- Y4SiGeS2 (100) surface (I-4m2), 11.3 Å slab: HSE06 hybrid DFT calculated band gap 0.00 eV
- sodium lanthanum chloride (Na3LaCl6) (R-3): DFT (PBEsol) calculated band gap 4.72 eV
- intermetallic V3Cr2Ru (P4/mmm): HISS calculated band gap 0.00 eV
- intermetallic W7Co6 (R-3m): DFT (PBEsol) calculated band gap 0.00 eV
- cobalt nickel telluride (Co2NiTe6) (P-31m): HSE06 hybrid DFT calculated band gap 0.00 eV
- NbW2Mo (Fm-3m), (110) surface, 11.2 Å film: r2SCAN+SOC calculated band gap 0.00 eV
- magnesium cadmium sulfide (MgCdS2) (Cm): r2SCAN meta-GGA calculated band gap 2.61 eV
- intermetallic NbW8 (I4/mmm): r2SCAN meta-GGA calculated band gap 0.00 eV
- SnGe2Si5 (P-42m): HSEsol calculated band gap 0.63 eV
- Sr2CuSi2O7 (P-421m): r2SCAN meta-GGA calculated band gap 1.08 eV
- magnesium lead sulfide (Mg2PbS3) (P-3m1), (11-20) slab, 7.6 Å slab: HISS calculated band gap 2.68 eV
- zirconium titanium oxide (Zr6Ti12O) (R-3m): GAM calculated band gap 0.00 eV
- intermetallic MgLa2 (001) surface (Cmcm), 5.7 Å slab: HSE06 hybrid DFT calculated band gap 0.00 eV
- nickel diselenide (P-3m1), isolated sheet, 5L: HISS calculated band gap 0.00 eV
- CdO (P63/m), (10-10) surface, 12.3 Å film: HSE06 hybrid DFT calculated band gap 1.70 eV [lab value: bulk CdO (Fm-3m): optical gap 2.5 eV (direct)]
- tin ditelluride (10-10) surface (P-3m1), 11.1 Å slab: DFT (PBEsol) calculated band gap 0.00 eV